* surface reaction CH3C(O)2CHC(CH2)O_ads → CH3C(O)2CHC(CH)O_ads + H_ads on single-crystal Ir(100): optB88-vdW//rev-vdW-DF2 (remark: the same calculation in rev-vdW-DF2 missed its lab check) activation barrier relative to the adsorbed reactant 0.74 eV